At the DFT-r2SCAN level, hexagonal Ga4Zn2Sr3 (P-6m2) shows a ⟨V_Bader⟩(Sr) of 21.1 Å3, a ⟨V_Bader⟩(Zn) of 26.2 Å3 and a ⟨V_Bader⟩(Ga) of 28.8 Å3.
According to DFT-r2SCAN, tetragonal MnMg2BaH8 (P42/mmc) has an enthalpy of formation of -0.37 eV per atom.
At the DFT-r2SCAN level, orthorhombic SnSc4SbN (Cmcm) shows an occupation n_5s per Sb atom of 1.6, an occupied Sb 5s band center relative to the Fermi level of -10.33 eV, an occupation n_5p per Sb atom of 4.0, an occupied Sb 5p band center relative to the Fermi level of -3.45 eV, an occupation n_2p per N atom of 4.2 and an occupied N 2p band center relative to the Fermi level of -4.59 eV.
At the r²SCAN+rVV10 level, monoclinic HgTlLiTe2 (C2/m) shows a dNN(Hg–Te) of 2.74 angstrom, a dNN(Li–Te) of 2.74 angstrom and a dNN(Tl–Te) of 3.37 angstrom.
According to r²SCAN+rVV10, Ba2SrCa3Te6 (C2/m) has a stiffness matrix element C46 of -5.2 GPa.
At the DFT-r2SCAN level, monoclinic Sc6PTe3S2 (C2/m) shows an incompressibility of 83 GPa.
According to r²SCAN+rVV10, hexagonal Bi2Ge2Te5 (P-3m1) has a conduction-band effective mass of 0.19 mₑ.
According to r²SCAN+U+rVV10, Rb2KVCl6 (C2/m) has an effective electron mass in the b direction of 8.0 mₑ and an electron effective mass in a direction tilted 8 degrees from the a axis of 13 mₑ.
At the DFT-r2SCAN level, triclinic HgPbHF6 (P1) shows a density of states at the Fermi level with spin-orbit coupling of 0.13 per eV per atom.
At the DFT-r2SCAN level, BaSrPd2 (Amm2) shows an ε″ (interband, 3 eV) of 10 and an ε″ (interband, 5 eV) of 4.1.
At the DFT-r2SCAN level, orthorhombic Al4PtRhSr2 (Amm2) (remark: metallic, and in good metals electrons carry most of the heat) shows a B/G of 1.65, a longitudinal speed of sound of 4.56 km/s, a shear sound velocity of 2.64 km/s, a Debye velocity of 2.93 km/s, a Debye temperature (ΘD) of 310 K and an amorphous limit of the lattice thermal conductivity of 0.69 W/m·K.
At the r²SCAN shifted to the HSE06 gap level, Tc2O3F2 (P-1) shows a long-wavelength limit of the optical refractive index n∞ of 2.66, an ε_inf of 7.08, an optical constant n at 589 nm of 3.08, a long-wavelength Δn of 0.792, a birefringence at 589 nm of 1.233 and a direct-transition absorption onset at α = 1 × 10⁴ cm⁻¹ of 2.39 eV.
According to r²SCAN+U shifted to the HSE06 gap, monoclinic MnCaLiF6 (C2/c) has a direct-transition absorption onset at α = 1 × 10⁴ cm⁻¹ of 3.55 eV, a calculated absorption edge offset above Eg of 0.12 eV, a direct-transition absorption onset at α = 10 × 10⁴ cm⁻¹ of 6.44 eV, an α_direct at λ = 589 nm of 0.00 per μm and a photovoltaic efficiency limit of a 0.5 μm film from direct optical transitions of 0.5 %.
According to DFT-HSE06, triclinic C14H8Cd3N10S6 (P-1) has a calculated smallest direct gap of 3.70 eV and a calculated Eg (with SOC) of 3.68 eV.
According to r²SCAN+rVV10 shifted to the HSE06 gap, triclinic C28H40N2 (P-1) has a refractive index n for 589 nm light polarised at 42° to the c axis of 1.59, a real part of the refractive index at 589 nm with the electric field 49° off the a axis of 1.73 and a real part of the refractive index at 589 nm with the electric field 28° off the b axis of 1.84.
At the DFT-r2SCAN level, LaCu5P3 (Cmcm) shows a resistivity–mean free path product along the worst axis of 43.2 ×10⁻¹⁶ Ω m².